Formula, Symmetry, System, Method, Remark, Result
TaVSn, No. 74, -, r²SCAN, -, "density 11.14 g/cm³; average nearest-neighbor distance ⟨dNN⟩ 2.708 Å; cell length a 5.096 Å; unit-cell parameter b 5.647 Å; lattice parameter c 7.268 Å; ⟨dNN⟩ (Sn site, 6-fold coordination) 2.694 Å"
LaCoAs, No. 109, -, SevenNet-l3i5 (machine-learned potential), -, single-crystal elastic constant C44 10.78 GPa; Voigt-Reuss-Hill Poisson ratio ν_VRH 0.417; longitudinal sound speed in the polycrystalline material 3.913 km s⁻¹; isotropic aggregate VS 1.474 km s⁻¹; ΘD (elastic) 181.4 K
Pb₂SnI₆, No. 12, -, r²SCAN+rVV10, -, calculated band-gap energy 2.27 eV
ordered Cd₀.₂Zn₀.₈O, No. 119, -, LDA, doubtful: it includes the strain energy of another functional's geometry, formation energy per atom -1.60 eV per atom
BaPtSn₃, No. 107, -, HSE06, -, cell volume per atom 26.9 Å^3/atom
Al₂N, No. 166, -, HSE06+D3(BJ), without LO-TO splitting, highest-frequency Γ mode without LO–TO splitting 629 cm⁻¹
SrCa₂Te₂Se, No. 12, -, HSE06, -, density 4.352 g/cm³; average nearest-neighbor distance ⟨dNN⟩ 3.113 Å; cell length a 23.29 Å; unit-cell parameter b 4.482 Å; lattice parameter c 7.784 Å; β (conventional cell) 109.5 °
Cs2V2TeSSe4, P1, -, MACE-MPA-0 (machine-learned potential), -, cell volume per atom 33.8 Å^3/atom
Zr₂PdZn₃In₂, No. 115, in the unit cell of Zr₂PdCu₃In₂, HSE06, -, density of states N(E) averaged over approximately EF ± 0.2 eV 0.298 states/eV per atom
Au₃In, No. 123, -, BEEF-vdW, -, lowest optical phonon frequency at Γ (imaginary shown as negative) 44.49 cm⁻¹
V₃S₂, No. 139, 6 GPa, r²SCAN+rVV10, -, cell volume per atom 13.5 Å^3/atom
PSF₃, No. 31, -, PET-MAD-S 1.6+D3(BJ) (machine-learned potential), -, lowest optical phonon frequency at Γ (imaginary shown as negative) 42.89 cm⁻¹